First-principles data

Zr₁₂Co₂AlInSb₂ (#174) by MACE-MPA-0 (machine-learned potential) => bulk modulus B 108 GPa
rock-salt tin selenide (#225) by DFT (PBEsol) => unit-cell edge length a 5.956 Å, calculated density 6.214 g cm⁻³, ⟨d_NN⟩ 2.978 Å, Sn–neighbour distance averaged over the 6 closest atoms 2.978 Å [measured: a = 6.02 Å (halite, 298 K); SnSe (orthorhombic distorted rock salt, Pnma): density 6.18 g/cm³ (300 K)]
silicon-XII, (0001) biaxial strain, ε_∥ = -1% by SCAN => computed electronic gap between occupied and empty levels 0.000 eV
B₃As₂Sb (#156) by HSEsol => computed direct gap E_g,dir 2.282 eV
w-indium nitride(101̄0) slab, 9.2 Å thick layer by DFT-LDA (remark: doubtful: it includes the strain energy of another functional's geometry) => surface energy γ 1.4 J/m²
HfTa₂C₃, thin (001)-oriented layer, approximately 10 Å thick, {110} in cubic notation by DFT (PBE) => vacuum work function 4.3 eV
HfNbCN (#123) by r2SCAN meta-GGA => mean atomic volume 11 Å3/atom
beryllium oxide (BeO) (#136), neutral missing Be atom, 32-atom supercell, Be-rich conditions by DFT (PBEsol) => formation energy E_f 9.0 eV